| compound | space group | theory | result |
|---|---|---|---|
| K2LiPuCl6 | P21/c, monoclinic | r2SCAN+U | abs(m_spin) on Pu (SOC) 4.56 Bohr magnetons; net spin moment μS from a spin-orbit calculation 4.86 μB per formula unit |
| La3Mg3Ni2 | C2/m, monoclinic | r2SCAN | calculated band gap Eg 0.00 eV |
| K3Bi5Cu2S10 | Pnnm | r2SCAN+rVV10 | conduction-band effective mass 0.50 m₀ |
| TiFe14Ge | Cmmm, orthorhombic | r2SCAN | (ρλ)_max (worst transport axis) 17.4 ×10⁻¹⁶ Ω m²; degree of transport spin polarisation 47 % |
| KScP2O7 | P21/c, monoclinic | r2SCAN | G 32.4 GPa; Young's modulus (Y) 78.2 GPa; ν 0.21; density 2.74 g/cm³; K 42.1 GPa; universal anisotropy index A^U 1.2 |
| CsH2Te | Cmcm, orthorhombic | r2SCAN+rVV10 | optical reflectivity R at 450 nm 24 %; optical reflectivity R at 550 nm 19 %; optical reflectivity R at 633 nm 12 %; optical reflectivity R at 650 nm 11 % |
| Ti2AlN | P63/mmc | r2SCAN | unscreened Drude ħω_p 3.94 eV; smallest principal value of unscreened ħω_p 3.43 eV; lowest bulk plasmon energy 15.35 eV; solar absorptance αs (opaque) 47 %; visible light transmittance of a 10 nm film 25 %; spectral width of the hyperbolic regime 0.00 eV |
| Rb2SOF4 | Cmcm | r2SCAN | shortest S–O bond length 1.44 Å; shortest S–F bond length 1.93 Å; shortest Rb–F bond length 2.80 Å |
| Na3BaSr2Sb3 | Amm2, orthorhombic | HSE06 | calculated smallest valence-to-conduction band separation at the same k-point 1.57 eV; calculated SOC-corrected band gap 1.42 eV; calculated min. direct gap (incl. SOC) 1.42 eV |
| CaPd12B4 | Im-3, cubic | r2SCAN | number of 4d electrons per palladium atom in filled states 9.3; centre of gravity of the occupied Pd 4d states with respect to the Fermi energy -2.85 eV; number of 2p electrons per boron atom in filled states 2.3; centre of gravity of the occupied B 2p states with respect to the Fermi energy -4.43 eV |
| Na3ScPu2S6 | C2/m, monoclinic | HSE06 | calculated smallest valence-to-conduction band separation at the same k-point 2.49 eV |
| BiMnRuO6 | P42nm, tetragonal | r2SCAN+U | abs(m_spin) on Mn (SOC) 3.36 Bohr magnetons; abs(m_spin) on Ru (SOC) 1.09 Bohr magnetons; net spin moment μS from a spin-orbit calculation 1.97 μB per formula unit |
| Tl2PuSnTe4 | P2/m, monoclinic | r2SCAN+rVV10 | ħω_p 1.57 eV; root mean square (RMS) electron velocity on the Fermi surface 2.51 ×10⁵ m/s; resistivity–mean free path product (ρλ) 55.9 ×10⁻¹⁶ Ω m²; smallest intraband plasma frequency 0.47 eV; highest plasma frequency ωp in any direction 2.16 eV; resistivity–mean free path product along the best axis 28.2 ×10⁻¹⁶ Ω m² |
| CaCo2O4 | I41/a, tetragonal | r2SCAN+U | shortest Co–O bond length 1.83 Å; shortest Ca–O bond length 2.40 Å |
| Li2YSbS4 | Imma | r2SCAN shifted to the HSE06 gap | long-wavelength refractive index 2.74; ion-clamped dielectric constant 7.52; index of refraction n for 589 nm light 3.02; optical anisotropy Δn in the long-wavelength limit 0.039; birefringence (λ = 589 nm) 0.078; direct-transition absorption onset at α = 1 × 10⁴ cm⁻¹ 2.84 eV |
| SrMgAg2In2 | P-3m1 | r2SCAN | elastic modulus c11 103 GPa; elastic modulus c12 48.4 GPa; elastic modulus c13 23.2 GPa; elastic modulus c33 66.8 GPa; elastic modulus c44 18.3 GPa; elastic modulus c14 5.4 GPa |
| Sc4PdAgZn2 | R-3m, rhombohedral | r2SCAN | Sc-3d N(EF) per eV per Sc atom 0.82; Pd-4d N(EF) per eV per Pd atom 0.19; Ag-4d N(EF) per eV per Ag atom 0.080; Zn-3d N(EF) per eV per Zn atom 0.011 |
| Ba2HgO2At2 | C2/m, monoclinic | r2SCAN shifted to the HSE06 gap+SOC | refractive index at 589 nm in a direction 50° from the a axis 2.25; index of refraction for b-polarized light (589 nm) 2.26; refractive index at 589 nm at 16° to the c axis 2.36 |
| ScVC2 | P63/mmc | r2SCAN | small-sphere absorption in water over the 400–700 nm range 18 μm²/μm³; small-sphere absorption in water over the 700–1350 nm range 9.0 μm²/μm³ |
| CaHfPt2 | P4/mmm | r2SCAN | ħω_p 5.45 eV; root mean square (RMS) electron velocity on the Fermi surface 6.65 ×10⁵ m/s; resistivity–mean free path product (ρλ) 12.0 ×10⁻¹⁶ Ω m²; smallest intraband plasma frequency 4.95 eV; highest plasma frequency ωp in any direction 5.68 eV; resistivity–mean free path product along the best axis 11.8 ×10⁻¹⁶ Ω m² |
| SrCa6Sn3N2 | Cmmm, orthorhombic | r2SCAN | DOS at the Fermi level (SOC included) 0.13 per eV per atom |
| Tl2ScP2S7 | C2, monoclinic | r2SCAN+rVV10 | number of 6s electrons per thallium atom in filled states 1.9; mean energy of the filled thallium 6s states measured from the valence band edge -3.76 eV; number of 6p electrons per thallium atom in filled states 0.8; number of 3d electrons per scandium atom in filled states 1.6; number of 3p electrons per phosphorus atom in filled states 2.9; number of 3p electrons per sulfur atom in filled states 4.6 |
| SrCa2I6 | C2/m | r2SCAN+rVV10 | m*h (19° off [10−1]) 0.48 m₀; mh* along b 1.9 m₀; m*h (22° off [101]) 2.0 m₀ |
| Tl2WBr4Cl2 | C2/m | r2SCAN+U+rVV10 | energy separation to the next valence band of the same spin 0.00 eV |
| SrCuSbS3 | Pbam | r2SCAN | E(VB) − E(VB−1) 0.00 eV |
| Ba2Co2As2N | P-1 | r2SCAN | elastic modulus c44 31.0 GPa; elastic modulus c55 31.8 GPa; elastic modulus c66 32.4 GPa; elastic modulus c14 -9.8 GPa; elastic modulus c15 0.6 GPa; elastic modulus c16 -8.4 GPa |
| C15H14BrNO4 | P1, triclinic | r2SCAN+rVV10 shifted to the HSE06 gap | long-wavelength refractive index 1.71; ion-clamped dielectric constant 2.92; index of refraction n for 589 nm light 1.74; optical anisotropy Δn in the long-wavelength limit 0.180; birefringence (λ = 589 nm) 0.197; Abbe number 39 |
| Tl3CeCl7 | Cm, monoclinic | r2SCAN+rVV10 | V/N 29.5 Å^3/atom |
| ordered Rb0.5K0.5S | P-62m, hexagonal | r2SCAN+rVV10 | ΔEf -1.11 eV/atom |
| Ta5W11 | Pm, monoclinic | r2SCAN | ħω_p 6.34 eV; root mean square (RMS) electron velocity on the Fermi surface 8.37 ×10⁵ m/s; resistivity–mean free path product (ρλ) 10.9 ×10⁻¹⁶ Ω m²; smallest intraband plasma frequency 6.29 eV; highest plasma frequency ωp in any direction 6.39 eV; resistivity–mean free path product along the best axis 10.8 ×10⁻¹⁶ Ω m² |
| C13H20Br2N4Ni | P-1 | r2SCAN+rVV10 | Ni local moment 1.53 Bohr magnetons |
| LiCuZn6 | Pmm2, orthorhombic | r2SCAN | mean Bader basin volume V_Bader of Li 3.2 Å^3; mean Bader basin volume V_Bader of Cu 13.4 Å^3; mean Bader basin volume V_Bader of Zn 15.1 Å^3 |